Crystal & Symmetry & System & Theory & Result \\
\hline
Bi$_3$SbTe$_6$ & Pm, monoclinic & two-dimensional structure, 1L & r²SCAN+rVV10 & IP 5.44 eV \\
Au$_4$LuZr & C2/m, monoclinic & - & PET-MAD-S 1.6 (machine-learned potential) & mean atomic volume 19.2 Å^3/atom \\
HfMnNb$_2$P$_2$ & Pmn2$_1$, orthorhombic & - & GGA-PBE & net spin moment 0.35 μ_B/atom \\
AlCaSi & - & (11$\bar{2}$0) thin film, ~10 Å thick, indexed on the ordered crystal's axes, outermost Ca replaced by Sr & MS2 & DOS near E$_F$ (about ±0.2 eV) 0.418 states/eV per atom \\
N$_3$Ti$_2$Zr & I4/mmm, tetragonal & (110) surface, 6.5-Å-thick slab & GGA-PBEsol & DOS near E$_F$ (about ±0.2 eV) 0.390 states/eV per atom \\
AlBAs2 & R3m & (11-20) surface, 9.3 Å film & HSE06 hybrid DFT & calculated direct band gap 1.528 eV \\
AsGeSe & Pnna, orthorhombic & two-dimensional structure, 2-layer & HSE06@PBE & calculated bandgap 2.58 eV \\
Ga2SeS & P-3m1 & sheet, 2 layers & PBE+D3(BJ) & cleavage energy 0.29 J m⁻² \\